First-principles data

DFT-HSE06 gives ScRuNiGa (space group #216) a calculated band-gap energy of 0.0 eV.